First-principles data

1. Ta2N (P-31m), Cl migration by the interstitial mechanism, at rest Cl takes a site of N and pushes that atom out, at the highest saddle for diffusion within the (001) plane, Cl next to 6 Ta and 4 N: DFT-r2SCAN Cl Bader charge -1.01 e, Cl Bader volume 14.2 Å^3
2. the aqueous cleavage of the Ge-S bond of Ge(OH)3-SGeH3 (a cluster model of sulfur-passivated germanium) by HF, 3 further explicit waters, etchant at 1 mol/L, associative path: B3LYP-D4/C-PCM (remark: this method missed its lab check; a lower path may exist) Gibbs free energy increase at 25 °C between the two points that define the ωB97M-V barrier 83.5 kJ mol⁻¹
3. gas-phase dissociative ionization e⁻ + AlMe3(thf) → AlMe3⁺ + THF + 2 e⁻, thf: tetrahydrofuran: PBE0-D3(BJ)//ωB97X-D3(BJ) (remark: not checked against measurements) thermochemical threshold at 0 K 9.67 eV
4. ZnInGaO4 (R3m), Nb on In's site, ordered model, charge +2, no free-carrier scattering, 1e20 defects/cm³, averaged over directions: PBEsol (partly with r2SCAN force constants) + T-matrix and Boltzmann transport (remark: the same calculation in r2SCAN missed its lab check on dopants that give free carriers; the defect's scattering is probably a little low; the change in the bonds probably reaches beyond the atoms calculated; the real, disordered material conducts heat much less well) kL (T = 300 K, boundary scattering length 20 nm) 4.68 W/(m K), kL (T = 300 K, boundary scattering length 100 nm) 7.78 W/(m K), kL (T = 300 K, boundary scattering length 1000 nm) 12.9 W/(m K)
5. rhombohedral yttrium oxyfluoride (R-3m, no. 166), substitutional sulfur impurity at the oxygen site, chemical potentials referenced to the elemental phases: DFT-HSE06 (remark: an unsure finite-size correction; not checked against measurements) formation energy at the VBM for charge state +6 -5.34 eV
6. W4/Ti(0001), most favorable stacked or standing-up configuration: DFT-PBEsol (remark: the program warned about an electronic state; the slab's magnetism may be an artefact) minimum W–W distance within the cluster 2.38 Å, shortest interatomic distance to Ti in the surface 2.49 Å, ms of the cluster (Hirshfeld, net) 0.0 μ_B, energy to detach the cluster from the support with its shape held frozen (positive if bound) 13.84 eV
7. first transition state in the aqueous cleavage of the Si-Cl bond of SiCl(OH)2-Cl by HF2⁻, 3 further explicit waters, etchant at 1 mol/L, associative path; at this point: Si-F forms: B3LYP-D4/C-PCM Si–Cl_LG distance (LG: leaving group) 2.129 Å, absolute value of the imaginary frequency 198 cm⁻¹, r(Si–F, forming) 2.322 Å, entering group–reaction centre–leaving group angle 173 °
8. Al(NCO)2 → Al(NCO) + NCO (gas phase): CCSD(T)//ωB97X-D3(BJ) (remark: not checked against measurements) bond dissociation energy (BDE) at 0 K 3.21 eV
9. SiHF3_ad → SiF3_ad + H_ad on δ-Ni2Si (100) (Ni-terminated, axes b < a < c): harmonic transition-state theory on optB88-vdW//rev-vdW-DF2 (remark: the same calculation in rev-vdW-DF2 missed its lab check on barriers; it probably has a faster way to split) base-10 logarithm of the forward reaction rate constant in s⁻¹ at 200 °C 12.7, base-10 logarithm of the forward reaction rate constant in s⁻¹ at 300 °C 12.9, base-10 logarithm of the forward reaction rate constant in s⁻¹ at 400 °C 13.0, log10 kb (s⁻¹ per site, unit coverages) at 300 °C 11.6, log10 of the reactive sticking probability at 300 °C 0.0
10. ZrCl adsorbed on Si-terminated ZrSi2(021) (axes c < a < b): rev-vdW-DF2 minimum adsorbate–surface Zr–Si distance 2.64 Å, d_min(Zr_ads-Zr_surf) 3.12 Å, Zr–Cl bond length in the adsorbate 2.36 Å
11. OH-terminated α-Al2O3(0001) with a bridging OH density of 15.3 nm⁻², ordered monolayer of the aminosilane C16H21NSi (O-H* + R-SiMe2(NMe2) → O-SiMe2R* + HNMe2, R = biphenyl-4-yl): BEEF-vdW on rev-vdW-DF2 geometries (remark: not checked against measurements; a small difference, which magnifies errors) ΔE_rxn per additional molecule for a coverage change from 2.04 to 2.56 nm⁻² (exothermic if negative) 1.1 eV
12. amorphous indium gallium zinc oxide with an atomic ratio of In:Ga:Zn = 1:1:4, In atom (bonded to 6 O; 3.34 Å from the defect) at interstitial H (charge -1; as H on metal; nearest metals Zn at 1.6 Å, Zn at 1.8 Å, In at 2.9 Å, Zn at 3.0 Å and In at 3.3 Å): DFT-r2SCAN (remark: not checked against measurements; a learned potential made the glass; usually not the lowest form at this charge; without the cell's charged background, about 0.2 eV higher per unit of positive charge; with the core hole its sign may differ) initial-state In 1s core-level binding energy shift relative to the In average in the defect-free film 0.19 eV, In 1s binding energy shift without final-state effects, relative to the same atom in the absence of the defect -0.12 eV
13. pair of neutral Na and Mn atoms in vacuum, lowest-energy state found, zero impact parameter, as a function of c.m. collision energy: scalar-relativistic MP2 (remark: not checked against measurements) distance of closest approach at 3000 eV 0.2655 Å
14. CaPt5 (P6/mmm), r2SCAN structure: LAK + Boltzmann transport with a constant mean free path (remark: the same calculation in r2SCAN missed its lab check; the mean Hall coefficient's sign depends on the scattering that is assumed) ordinary RH at 295 K (H ∥ a, low-field limit, negative if electron-like) -2.22 ×10⁻¹⁰ m³/C, ordinary weak-field Hall coefficient at 295 K with the field along the c axis (negative for electron-like carriers) -0.518 ×10⁻¹⁰ m³/C, ordinary Hall coefficient R0 in the weak-field limit at 295 K, averaged over directions (negative for electron-like carriers) -1.66 ×10⁻¹⁰ m³/C
15. the gas-phase abstraction Rh(cod)Cp + H → Rh(cyclo[CH2CH2CHCHCH2CHCHCH])Cp + H2, cod: 1,5-cyclooctadiene: ωB97X-D3(BJ) first reactant's reacting C–H bond length 1.10 Å, Mayer bond order in reactant 1 of the C–H bond involved in the reaction 0.93, atomic charge of Rh in the first reactant from Hirshfeld population analysis 0.35 e, Hirshfeld atomic charge of the carbon at the reaction centre in the first reactant -0.08 e
16. isolated slab with 3 metal-atom layers built from bulk P21/c HfO2 in the (100) orientation, unpassivated: HSE06 on r2SCAN+rVV10 geometries (remark: this method missed its lab check; it may have no barrier to the lower form; only metastable; the k-mesh can miss a band edge) ionisation potential from the bulk valence band maximum at the higher-vacuum-level face 8.84 eV, ionisation energy I from bulk Ev at the face with lower E_vac 7.64 eV
17. NbSi2/Cl/NbSi2 stack ((0001)-oriented C40 leads, 6.7 Cl atoms/nm²), listed in order from bottom to top, close-packed rows aligned in plane: RPBE (remark: the same calculation in r2SCAN missed its lab check; an idealized interface; the parted faces rebuild) work of separation for the easiest cleavage plane 0.17 J/m^2
18. amorphous In-Ga-Zn oxide (In:Ga:Zn = 2:3:1), In atom (bonded to 5 O; 2.50 Å from the defect) at interstitial H (charge -1; as a hydroxyl; nearest metals Zn at 2.4 Å, In at 2.5 Å, In at 2.5 Å, In at 2.6 Å and In at 2.9 Å): DFT-r2SCAN (remark: not checked against measurements; a learned potential made the glass; metals trap two of the electrons, and in HSE06 such forms are almost never as stable as charge +1; includes a lasting rearrangement of the glass; without the cell's charged background, about 0.2 eV higher per unit of positive charge; with the core hole its sign may differ) initial-state In 1s core-level binding energy shift relative to the In average in the defect-free film -0.07 eV, In 1s binding energy shift without final-state effects, relative to the same atom in the absence of the defect -0.14 eV
19. reaction Ir(C2H4)2(acac)(g) + 5/2 H2(g) → Ir(s) + 2 C2H4(g) + 2 CO(g) + 3 CH4(g), acac: acetylacetonate: optB88-vdW//rev-vdW-DF2 (remark: this method missed its lab check, putting depositions too far uphill) ΔE_elec of reaction -0.35 eV, reaction free energy at 200 °C with each gas at 1 bar -3.12 eV, reaction free energy at 300 °C with each gas at 1 bar -3.70 eV, reaction free energy at 400 °C with each gas at 1 bar -4.26 eV
20. NH3-covered Ru/Si-terminated RuSi(110) in the CsCl structure, periodic surface cell of 0.97 square nanometres: r2SCAN+rVV10//rev-vdW-DF2 (remark: not checked against measurements; at best metastable in rev-vdW-DF2) mean energy of adsorption per adsorbed species at 7.2 nm⁻² (more negative = stronger binding, zero = unbound) -0.57 eV
21. perovskite cell of 8 BaTiO3 units with 5 of its barium atoms replaced by calcium, one quasi-random cell, stress-free, space group Pmm2: r2SCAN+rVV10 (remark: not checked against measurements) normalised weight w_O at the valence band edge 0.99, Ti contribution to the conduction band minimum 0.95
22. BF3 adsorption on Si(100)-2×1 with a single Cl on each atom of every dimer, molecular adsorbate, areal density 0.85 nm⁻²: rev-vdW-DF2//r2SCAN+rVV10 (remark: not checked against measurements) adsorption energy (negative if bound) -0.13 eV
23. Cu2O(100) (native Cu oxide model, 5.6 bridging OH/nm²) vs. a-SiO2 (4.1 OH/nm²), initial uptake of Hf(NO3)4 with no inhibitor, partial pressure of the precursor: 10 Pa: transition-state theory on rev-vdW-DF2//r2SCAN+rVV10 (no better than guessing on published processes) (remark: this method missed its lab check on sticking probabilities; first steps on ideal surfaces, not a film's selectivity; one patch of a glass that a learned potential made; the slab has a lower form; this approach missed its lab check on selectivity) log10 of the uptake rate ratio, surface-oxidized Cu versus SiO2, 150 °C 4.7, log10 of the uptake rate ratio, surface-oxidized Cu versus SiO2, 250 °C 5.0, log10 of the uptake rate ratio, surface-oxidized Cu versus SiO2, 350 °C 5.1
24. polar o-HfO2 with 3.12% of the cations replaced by Ca and 1.56% of the O sites left vacant as compensation, on a (001) polar-phase template at -1% epitaxial strain, in its own energetically favored orientation, one Hf31CaO63 quasirandom configuration: DFT-r2SCAN (remark: not checked against measurements) energy referenced to the polar Pca21 film 0.0 meV per formula unit
25. the reaction RuO(dmbd)* → Ru(dmbd)* + O* on Ru(10-11), dmbd: 2,3-dimethylbutadiene: harmonic transition-state theory on r2SCAN+rVV10//rev-vdW-DF2 (remark: the same calculation in rev-vdW-DF2 missed its lab check on barriers; the barrier may be far too high, as the path may not begin at the reactant's lowest pose) base-10 logarithm of the forward reaction rate constant in s⁻¹ at 200 °C 7.8, base-10 logarithm of the forward reaction rate constant in s⁻¹ at 300 °C 8.8, base-10 logarithm of the forward reaction rate constant in s⁻¹ at 400 °C 9.6, log10 kb (s⁻¹ per site, unit coverages) at 300 °C 7.3
26. Si0.5Ge0.5(100), with OH on each dimer's Si and H on its Ge, on alternate sides of the row, reaction aniline → NHPh* + H* (by N-H scission, opening one of the surface's Si-Ge bonds), 1.22 nm² periodic slab model: rev-vdW-DF2//r2SCAN+rVV10 (remark: not checked against measurements; one random arrangement of the alloy) reaction energy to the adsorbed products relative to the separated reactants (annealed surface) -0.71 eV
27. gas-phase dissociation AlCl(OtBu) → Al(OtBu) + Cl: PBE0-D3(BJ)//ωB97X-D3(BJ) (remark: not checked against measurements) bond dissociation energy (BDE) at 0 K 3.09 eV
28. gaseous NMe3, name: trimethylamine: binary-encounter-Bethe (BEB) theory on Hartree-Fock orbitals with an ωB97M-V threshold total electron-impact ionization cross section at the peak 10.8 Å²
29. perovskite cell of 4 SrTiO3 units with 1 of its titanium atoms replaced by zirconium, (001) epitaxial film at a biaxial misfit strain of +2%, P1 phase, pseudocubic axes chosen so that a ≤ b: r2SCAN+rVV10 (remark: not checked against measurements; for one orientation of the dopants) unit-cell dimension a 4.032 Å, b-axis lattice constant 4.032 Å, cell length c 3.902 Å, formula-unit volume 63.43 Å^3, mean interoctahedral B–X–B bond angle 165.1 °, maximum deviation from 90° of the angles between lattice vectors 0.1 °
30. N on O's site in a stack of monoclinic HfO2(010) between Mo(110) electrodes with 5.6 more O per nm², 9.9 Å from the electrode's outer plane at interface 1, in the monoclinic HfO2, at a site bonded to 3 Hf, 9.4×10¹³ per cm²: DFT-HSE06 (remark: one site in one model; not checked against measurements) E_f(EF,electrode) relative to molecular N2 and molecular O2 3.73 eV
31. densified amorphous SiO2 network, reaction Si-O + HF → Si-F + H-O of one molecule with one Si-O bond, bond with min. ETS among those tested: r2SCAN on r2SCAN+rVV10 geometries (remark: barely checked against measurements; the glass is a bond-switching model; probably about 0.2 eV too low, to judge by coupled cluster on molecules) ΔE‡ relative to the molecule's lowest minimum beside the bond 0.57 eV
32. clean W(110), MoOCl4 adsorbed on a full inhibitor layer of ethanol (bound by EtOH → C2H5O* + ½ H2; 6.7 per nm²), less one molecule per cell,, 1.48 nm² surface unit cell, gas-phase pressure of 10 Pa: transition-state theory on optB88-vdW//r2SCAN+rVV10 (remark: not checked against measurements; the inhibitors move aside, over an unknown barrier; the reference layer relaxed to a lower form; with estimated vibrations) log10 θ_mol,eq (fractional, non-reactive) at 400 °C 0.0